Computed values

[TASK] MgHgO2 in R-3m, #166: me* = 0.56 m_e
[MS2] MgZnSe2 in I-42d: me* = 0.18 m_e
[HSE06] half-Heusler HfIrAs: me* = 0.07 m_e
[PBEsol] Mg2CdZn2Se5 in R3m, #160: me* = 0.11 m_e
[LDA] Be2Zn2STe3 in P-4m2, #115: me* = 0.18 m_e
[r2SCAN] GaB4As4Sb in Imm2, #44: me* = 0.32 m_e
[r2SCAN+rVV10] AlB4N5 in R3m, #160: me* = 0.48 m_e
[AK13] HgPbCl6 in R-3, #148: me* = 0.75 m_e
[HSE06] La4Sc2O9 in P3m1: me* = 1.33 m_e
[r2SCAN] Rb2K2Au4SeS3 in Imm2: me* = 0.42 m_e
[LDA] MgZn4S4Se in R3m, #160: me* = 0.16 m_e
[r2SCAN+D3(BJ)+SOC] K2Li2TiSe4 in C222, #21 (remark: doubtful): me* = 1.66 m_e
[vdW-DF] MgLiAgTiSe4 in I-4, #82 (remark: doubtful): me* = 0.87 m_e
[r2SCAN+D3(BJ)-ATM] CsRb5C2O6F2 in Pm, #6: me* = 0.55 m_e
[v2-sregTM] BeMg3TeS3 in Cm, #8: me* = 0.29 m_e
[OFR2] CsBrI2 in R-3m, #166: me* = 0.70 m_e
[PBEsol] KN3 in R-3m, #166: me* = 1.09 m_e
[r2SCAN] RaMgAsH in P3m1, #156: me* = 0.34 m_e
[HSE06] Rb2HOCl in P2_1/m, #11: me* = 0.44 m_e
[PBEsol] Na4Ba3SrAs4 in P-43m, #215: me* = 0.19 m_e
[LMBJ] InGaBAs3 in Imm2, #44: me* = 0.11 m_e
[r2SCAN+D3(BJ)-ATM] Ag3InGa2S6 in C2/m: me* = 0.19 m_e
[r2SCAN] Ga5P3As2 in R3m, #160 (remark: doubtful): me* = 0.20 m_e
[PBEsol] Al4Sn2TeS in I-4, #82: me* = 0.12 m_e
[r2SCAN] Ba3LaY3O9 in R3, #146: me* = 0.48 m_e
[PBEsol] CsIrO2 in R-3m, #166: me* = 0.80 m_e
[r2SCAN] Zn4S2SeTe in P3m1: me* = 0.16 m_e
[r2SCAN] SrCaSb2O4Cl2 in Amm2: me* = 0.73 m_e
[LDA] Ba3MgO4 in Cmmm, #65: me* = 0.57 m_e
[PBEsol] Gd3RbTl2S6 in C2/m (remark: doubtful): me* = 3.21 m_e
[HSE06] CuAuCdGeTe4 in I-4, #82: me* = 0.04 m_e
[PBEsol] Rb2CdI3Cl in Immm: me* = 0.43 m_e